First-principles data

At the Boltzmann equation in PET-MAD, on a structure that the potential relaxed and DFT didn't, with Sb's mass set to 92.9 level, AlSbO4 (I41md) (temperature: 300, mass of: Sb, mass: 92.9) shows a direction-averaged lattice thermal conductivity κ_lat at 300 K from the phonon BTE with a machine learning potential and one element's atomic mass altered of 28.43 W/(m K), a phonon thermal conductivity κph in the best heat-conducting direction at 300 K with the mass of one atomic species altered (Boltzmann transport, machine learning interatomic potential) of 33.19 W/(m K), a smallest eigenvalue of κ_lat (MLIP, phonon BTE, T = 300 K, one element's mass altered) of 26.05 W/(m K), a κL,max/κL,min at 300 K with the mass of one element altered (MLIP, BTE) of 1.27, a directionally averaged lattice thermal conductivity of the isotopically pure crystal at 300 K from the Boltzmann transport equation using a machine-learned interatomic potential, with a modified mass for one element of 28.62 W/(m K) and an average fractional linewidth Γ/ω at T = 300 K from the ML-potential phonon BTE with a fictitious mass for one atomic species of 0.73 %. According to r2SCAN0, Rb3Ba2W2O8(AsO4) (P21/m) has a formation energy of -2.42 eV per atom.